DFT results

Q: What does MACE-MPA-0 (machine-learned potential) give for Mn2RuC6N6 [P-31m]?
A: The volume is 14.7 Å³ per atom.

Q: What does HSE06 hybrid DFT give for ScPd5As [P4/mmm]?
A: The lowest optical phonon at the zone centre (negative if imaginary) is 94.44 cm⁻¹.

Task: estimate the SevenNet-l3i5 (machine-learned potential) result for Cs2CaSnO4 [P2/m].
Answer: lowest optical phonon at the zone centre (negative if imaginary) 19.56 cm⁻¹

Q: What does HSE06 hybrid DFT give for MgZr4N5 [Immm] (biaxially strained by +3% in the (001) plane)?
A: The calculated band gap is 0.00 eV.